{"compound": "Si(100)-(2×1):H,OH with one of each on every dimer and all OH along the same edge of the row", "system": "surface Si atom (bonded to O and 3 Si; 2.6 Å below the adsorbate-free surface's top heavy atom) beside reacted H2O2 (split into 2 × OH (on Si)), adsorption density 0.85 nm⁻²", "method": "r2SCAN ΔSCF on r2SCAN+rVV10 geometries", "remark": "other products may be lower", "core-level Si 2p3/2 binding energy (from the vacuum level of the adsorbate-free surface, calibrated to one measured line) [eV]": 104.47, "core-level Si 2p3/2 binding-energy shift (relative to the substrate's own line) [eV]": 0.90, "initial-state part of the Si 2p3/2 shift (relative to the substrate's own line) [eV]": 0.56, "final-state (screening) part of the Si 2p3/2 shift (relative to the substrate's own line) [eV]": 0.34}